* RuTi in Pm-3m, manganese on the ruthenium site (Mn_Ru), rich limits set by the pure elements or spontaneous vacancies, ignoring other compounds: optB86b-vdW on r²SCAN geometries (remark: not checked against measurements) heat of solution of bulk manganese at the Ru-rich limit 0.61 eV, heat of solution of bulk manganese at the Ti-rich limit -0.92 eV